Computed values

CaSiN2 in #122, (110)-oriented surface, 9.2 Å film
functional: r²SCAN
electron affinity: 1.4 eV

BaSbAs in #11, strontium dopant on a barium site (Sr_Ba), 1 in 8
functional: GGA-PBEsol
substitutional energy: 0.2 eV